Calculated properties

We ran DFT (LDA) on Ca2YTe3 (P-3m1) (remark: without LO-TO splitting) and found that its highest zone-center phonon frequency is 222 cm-1.
When Nb6Cr5Ni (Immm) is calculated with DFT-PBEsol (remark: without LO-TO splitting), the highest zone-center phonon frequency is 282 cm-1.
When MgZn7S5Se3 (P3m1, no. 156) is calculated with SevenNet-0 (machine-learned potential) (remark: without LO-TO splitting), the highest zone-center phonon frequency is 336 cm-1.
When Ni11Si5 (Pm-3m) is calculated with MACE-MPA-0 (machine-learned potential) (remark: without LO-TO splitting), the highest zone-center phonon frequency is 365 cm-1.
We ran DFT-HSE06 on Ti5Zn2Al (I4/mmm, no. 139) (remark: without LO-TO splitting) and found that its highest zone-center phonon frequency is 326 cm-1.
We ran DFT-PBEsol on Co2Mn3 (C2/m) (remark: not the ground state; doubtful; without LO-TO splitting) and found that its highest zone-center phonon frequency is 277 cm-1.
When Pb4BeS4Te (I4/m, no. 87) is calculated with MACE-MPA-0 (machine-learned potential) (remark: without LO-TO splitting), the highest zone-center phonon frequency is 241 cm-1.
We ran DFT-r2SCAN on Sr2InBi5 (I4/mmm) (remark: without LO-TO splitting) and found that its highest zone-center phonon frequency is 120 cm-1.